Calculated properties

H trapped at a vacancy of N in Ti2N (P42/mnm) (H next to 6 Ti) was studied in PBEsol on rescaled r²SCAN geometries (remark: not checked against measurements), where its binding energy of interstitial H to the vacancy (positive if they attract, without zero-point energy) equals 0.36 eV and its binding energy of interstitial H to the vacancy (positive if they attract, with zero-point energy from r2SCAN) equals 0.39 eV.

the reactant complex of the gas-phase reaction SiCl3(CH2CH2CH3) + Si(NH2)(OSiH3)3 → Si(OSiH3)3(NHSiCl2(CH2CH2CH3)) + HCl (singlet; second reactant: a molecular model of an amino group on oxide; surface modeled: silicon oxynitride) was studied in PBE0-D3(BJ)//ωB97X-D3(BJ) (remark: not checked against measurements), where its enthalpy at 298 K relative to the separated reactants equals -25.4 kJ/mol.

Within HISS, an O vacancy with added N near the interface of amorphous Al2O3 on amorphous InGaZnO4 (0.2 Å into the amorphous InGaZnO4 from interface 1) (remark: one site in one model; includes a wider rearrangement of the stack; the same calculation in HSE06 missed its lab check) is found to have a transition level above valence band of amorphous InGaZnO4 (+4/+2) of 2.22 eV.

Within r²SCAN, the (114)[1-10] Σ9 symmetric tilt grain boundary in fcc gold (remark: not checked against measurements; a lower structure may exist; the work of separation may be too high; may not be converged; may depend on the cell's size) is found to have a work of separation of 1.83 J/m².

a free-standing (11-20) film of 4 cation layers cut from hexagonal (P-3m1) La2O3 (indices based on a 3.9 × 3.9 × 6.1 Å unit cell, bare surfaces) was studied in HSE06 on r²SCAN+rVV10 geometries (remark: this method missed its lab check; the k-mesh can miss a band edge), where its ionisation energy (from the bulk band edge, mean of both faces) equals 4.87 eV.

the reaction Ir(EtCp)(chd)(g) + 3/16 chd(g) → Ir(s) + cyclo[C(CHCH3)CHCHCHCH](g) + C6H6(g) + 9/8 CH4(g) (chd: 1,3-cyclohexadiene) was studied in ωB97M(2) with measured sublimation enthalpies (remark: the same calculation in ωB97M-V missed its lab check), where its reaction enthalpy at 298 K equals 0.47 eV.

A C atom (in CH3; bonded to 3 H, and to Si of the surface) of reacted AlMe3 (split into C2H6AlF (with F from the slab, on F) and CH3 (on Si)) on 2×1-reconstructed Si(100) slab with both atoms of every dimer singly F-terminated (0.85 nm⁻² coverage) was studied in HSE06 ΔSCF on r²SCAN+rVV10 geometries (remark: its lab check passed, but had no case like this; other products may be lower), where its core-level C 1s binding energy (from the vacuum level of the adsorbate-free surface, calibrated to one measured line) equals 290.01 eV.

Within PBEsol on HSE06 geometries, As on Si's site in beta-Si3N4 (P63/m) (charge 0, spin 1/2, about Cs symmetry, nucleus: Si with 4 N at 1.68 to 1.73 Å, 3.02 Å from the atom with the most spin, mean of 2 alike) (remark: this charge is never the stable one) is found to have a net spin on the atom (in its Voronoi cell) of 0.024 electrons.

Within rev-vdW-DF2, the dissociation of adsorbed BH₂ into adsorbed BH and H on Co(0001) (remark: this method missed its lab check) is found to have an activation barrier from the adsorbed reactant of 0.15 eV.

substitutional Cl on one Si site 4.5 Å below the Si-terminated CoSi₂(111) surface was studied in rev-vdW-DF2, where its height of Cl above the clean surface's top atoms equals -4.58 Å, its displacement of Cl from the lattice site equals 0.04 Å, its distance from Cl to the nearest Co equals 2.28 Å, its distance from Cl to the nearest Si equals 2.75 Å, its Bader charge of Cl equals -0.50 e and its largest displacement of a host atom equals 0.21 Å.

Pr-doped m-ZrO₂ (P21/c), 6.25 cat% Pr, with 1.56% compensating O vacancies (fully relaxed, single Zr₃₀Pr₂O₆₃ SQS) was studied in HSE06 (remark: not checked against measurements; 4f levels left out), where its calculated band gap (counting any defect levels) equals 5.01 eV.

The reaction Si-H + HF → Si-F + H2 of one molecule with one Si-H bond in non-crystalline SiCN hydrogenated to 21 at.% H (cell formula Si₄₆N₃₂C₂₆H₂₈) (at one 1.49 Å bond picked as typical, with the attacked Si bonded to H at 1.49, N at 1.81, C at 1.94 and C at 2.13 Å, and the leaving H to 1 Si) was studied in PBE0-D3(BJ) on r²SCAN+rVV10 geometries (remark: the same calculation in r2SCAN+rVV10 missed its lab check on reaction energies; the glass is a bond-switching model; this glass's gap and easiest reactions may be those of defects), where its reaction energy (from the free gas and the empty glass, with the by-product removed to the gas, negative if favourable) equals -1.28 eV.

V_Mo at a screw dislocation with Burgers vector 1/2⟨111⟩ in molybdenum (#229) (slip vector 1/2⟨111⟩, line sense along ⟨111⟩, one defect per 8.1 Å of dislocation length) was studied in RPBE on PBEsol geometries (remark: the same calculation in r2SCAN missed its lab check in other metals), where its binding energy to the dislocation (positive if they attract) equals 0.88 eV.

The reaction Hf* + 4 F* + H(Me2amd)(g) → HfF3(Me2amd)(g) + HF(g) (Me2amd = N,N'-dimethylacetamidinate) at the added Hf atom (originally bonded to 6 F) on HfF4(100) with one added HfF4 unit (1.52 nm² cell) was studied in r²SCAN+rVV10 (remark: this method missed its lab check on which materials etch), where its overall reaction energy per atom removed equals 2.31 eV.

atomic carbon overlayer on the rhodium (111) surface (A = 1.01 nm²) was studied in RPBE//rev-vdW-DF2, where its mean formation energy per adsorbate (11.9 per nm², against CH4(g) and H2(g)) equals 2.85 eV.

Within PBE0-D3(BJ)//ωB97X-D3(BJ), gaseous SiCl⁻ (triplet, anion of: chlorosilylidyne radical) (remark: the singlet is spin-contaminated, so the true gap is probably about twice this) is found to have an electronic energy of the singlet relative to the triplet of 0.21 eV.

Within B2GP-PLYP-D3(BJ)//ωB97X-D3(BJ), dissociative electron attachment to gas-phase ZrCl₂ yielding ZrCl⁻ + Cl (remark: not checked against measurements; spin-contaminated) is found to have a thermochemical threshold energy at 0 K of 4.37 eV.

Within r²SCAN with half a core hole, an O atom (neighbours Ga at 1.79 Å (which has 4 O), Zn at 1.90 Å (5 O), Zn at 2.05 Å (5 O)) in InGaZnO₄ in the amorphous state (pristine structure from quench run 3, 1 eV line broadening, absolute energy scale set by the measured peak of ZnO) (remark: such values missed their lab check; a learned potential made the glass) is found to have an onset of the O K-edge absorption (where the cross-section reaches 0.25 Mb) of 531.81 eV, a centroid of the O K-edge absorption (over 528 to 548 eV) of 539.14 eV, a peak energy of the O K-edge absorption (1st of 3 peaks) of 534.3 eV, a peak energy of the O K-edge absorption (2nd of 3 peaks) of 540.3 eV and a peak energy of the O K-edge absorption (3rd of 3 peaks) of 544.7 eV.

The band of the umbrella of CH3 bonded to N (2 modes per cell) at the reacting site after the step O-H* + SiMe2(NMe2)2 → O-SiMe2(NMe2)* + HNMe2 on hydroxylated α-Al₂O₃(0001) surface with 15.3 bridging OH groups per nm² (simulation cell of 1.4 nm²) was studied in rev-vdW-DF2 (remark: not checked against measurements; the product may have lower forms), where its infrared intensity (per cell, field normal to the surface) equals 0.4 km/mol.

AlMeCl2 adsorbed on bare W(110) (coverage 0.88 per nm², intact) was studied in rev-vdW-DF2 (remark: at best metastable, as a reacted form is lower in r2SCAN+rVV10), where its shortest bond from adsorbate Al to surface W equals 2.71 Å.

wurtzite Al₀.₇₅Sc₀.₂₅N with zirconium substituted on 6.25% of cation sites and a compensating cation-vacancy concentration of 2.08% of cation sites ((0001) epitaxial film, -3% biaxial strain, alloy modeled by one Al₃₂Sc₁₂Zr₃N₄₈ SQS) was studied in r²SCAN+rVV10 (remark: this method missed its lab check), where its optical permittivity perpendicular to c equals 5.03 and its optical permittivity along c equals 5.28.

Ga solute at the Σ5(210)[001] STGB in fcc Ag (one solute per 0.75 nm² of boundary area) was studied in r²SCAN (remark: this method missed its lab check), where its segregation energy from a substitutional site in bulk Ag (negative if bound) (most stable site) equals -0.31 eV.

Within B3LYP-D4/C-PCM with no outer waters, [MoO₂(C₆H₄NO₂)(OH)(H₂O)] in water (distorted octahedral, singlet, ligand bound by 1 carboxyl O and 1 ring N; ligand, in any protonation state: picolinate) is found to have a O-H bond length of the most positive H of 0.971 Å, a zero-point energy of 362.5 kJ/mol and a coordination number of Mo of 6.

The reaction PhCOOH → C7H5O2* + H* (by O-H scission; PhCOOH = benzoic acid) on Ru (0001), bare (1.01 nm² surface unit cell, gas-phase pressure of 10 Pa) was studied in transition-state theory on optB88-vdW//r²SCAN+rVV10 (remark: r2SCAN+rVV10 missed its lab check on sticking probabilities), where its Arrhenius activation energy of the reaction from the adsorbed state (250 °C) equals 0.34 eV, its log10 of the rate constant of the reaction from the adsorbed state in s⁻¹ (250 °C) equals 9.6, its log10 of the reverse rate constant in s⁻¹ (250 °C) equals 2.5 and its log10 of the reaction probability per collision (250 °C) equals 0.0.